ScAuSn (#186) by HSE (remark: doubtful: it includes the strain energy of another functional's geometry) → formation energy -0.77 eV per atom
TiZnGa2 (#12) by SOGGA11 → computed band gap 0.00 eV